Formula & Space group & System & Functional & Remark & Result \\
\hline
Rb$_{2}$PdH$_{4}$ & I4/mmm & - & HSE06 hybrid DFT & - & calculated widest gap near the Fermi level 3.824 eV; calculated gap between filled and empty levels 3.824 eV \\
LiSr2SiO4F & P21/m & Na substituting for Li, 1 in 4 & HSE06 hybrid DFT & - & calculated widest gap near the Fermi level 6.505 eV; calculated gap between filled and empty levels 6.505 eV \\
Mg$_{3}$HgSe$_{4}$ & P-43m & As atom occupying a Se lattice site (As$_\text{Se}$), 1 in every 16 substituted & SG4 & - & calculated widest gap near the Fermi level 1.075 eV; calculated gap between filled and empty levels 0.000 eV \\
Al$_{4}$N$_{3}$P & Cmc2$_{1}$ & neutral H interstitial defect (H$_\text{i}$), simulation box of 48 atoms & DFT-LDA & - & calculated widest gap near the Fermi level 1.226 eV; calculated gap between filled and empty levels 0.090 eV \\
In$_{2}$Ga$_{3}$AlP$_{6}$ & Pm & Pb atom occupying a Ga lattice site (Pb$_\text{Ga}$) (site 2 of 3), 1 in every 6 substituted & DD-r2SCANH & doubtful & calculated widest gap near the Fermi level 0.576 eV; net spin moment of the cell 0.001 μB; largest spin moment on one atom 0.000 μB \\
Ba$_{2}$GeP$_{2}$ & P2$_{1}$/c & - & HSE06 hybrid DFT & - & calculated widest gap near the Fermi level 0.944 eV; calculated gap between filled and empty levels 0.944 eV \\
Ba$_{3}$Rh$_{2}$BiO$_{9}$ & P-3m1 & neutral Ba monovacancy (V$_\text{Ba}$) (site 2 of 2), simulation box of 30 atoms & HSE06 hybrid DFT & doubtful: the moment doesn't fit the electron count, so bands are partly filled on this k-mesh & calculated widest gap near the Fermi level 0.208 eV; calculated gap between filled and empty levels 0.000 eV; net spin moment of the cell 7.5 μB; largest spin moment on one atom 1.070 μB \\
BaNiO₂ & Cmcm, #63 & - & LAK & - & calculated widest gap near the Fermi level 1.116 eV; calculated gap between filled and empty levels 1.116 eV \\
InAlPAs & P-4m2 & - & HSE06 hybrid DFT & - & calculated widest gap near the Fermi level 1.961 eV; calculated gap between filled and empty levels 1.961 eV \\
Ca$_{2}$LaFeO$_{6}$ & R-3 & Co atom occupying a Fe lattice site (Co$_\text{Fe}$), 1 in every 4 substituted & B3LYP & not the ground state; doubtful & calculated widest gap near the Fermi level 1.995 eV \\
RbAlC$_{2}$O$_{6}$ & R-3 & - & HSE06 hybrid DFT & - & calculated widest gap near the Fermi level 6.761 eV; calculated gap between filled and empty levels 6.761 eV \\
Cd3Zn5S5Se3 & Pm & P substituting for Se (next to 3 Cd and 1 Zn), 1 in 6 & HSE06 hybrid DFT & doubtful & calculated widest gap near the Fermi level 1.638 eV; net spin moment of the cell 0.000 μB; largest spin moment on one atom 0.000 μB \\